{"compound": "atomic Cl adsorbed on α-cristobalite SiO2(101) with 4.9 Si-CH3 per nm²", "system": "coverage 0.61 per nm², reacted: on 1 Si, CH3 came loose from the slab, and in the surface 1 Si-C bond opened", "method": "rev-vdW-DF2//r2SCAN+rVV10", "remark": "not checked against measurements; other products may be lower", "reactive chemisorption energy, gas-phase reference (negative = exothermic) [eV]": -1.02}
{"compound": "SF₄ on Si(100)-(2×1) with each dimer atom capped by a single H", "system": "coverage 0.85 per nm², reacted: split into SF2 (on Si) and 2 × F (on Si), 2 S-F bonds opened", "method": "HSE06-D3//r2SCAN+rVV10", "remark": "not checked against measurements; other products may be lower", "reactive chemisorption energy, gas-phase reference (negative = exothermic) [eV]": -2.33}